DFT results

compound, symmetry, theory, remark, result
tetragonal ordered NbVSi₂As₁.₅P₀.₅, "I4mm, #107", GGA-PBEsol, without LO-TO splitting, top zone-centre optical mode 524 cm-1
Hf3Pd4Si4, Immm, SevenNet-l3i5 (machine-learned potential), -, volume 16 Å3/atom